First-principles data

transition-state theory on rev-vdW-DF2//r²SCAN+rVV10 run on amorphous SiO₂ with 4.1 OH/nm², reaction [C4H11O2Si]* + Ru(tmm)(CO)3 → [C4H11O2Si]Ru(tmm)(CO)2* + CO (Ru(tmm)(CO)3 = tricarbonyl(trimethylenemethane)ruthenium) at a full inhibitor layer of butyltrihydroxysilane (bound by Si(nBu)(OH)3 + H* → SiC4H11O2* + H2O; 2.8 per nm²), less one molecule per cell,, supercell area 1.45 nm², p_gas = 10 Pa (remark: not checked against measurements; from a constrained structure, not a true saddle; one patch of a glass that a learned potential made; the slab has a lower form; with estimated vibrations) finished: log10 of the net rate per site in s⁻¹ at 150 °C, ignoring competing reactions = -16.8, log10 of the net rate per site in s⁻¹ at 250 °C, ignoring competing reactions = -13.9, log10 of the net rate per site in s⁻¹ at 350 °C, ignoring competing reactions = -12.0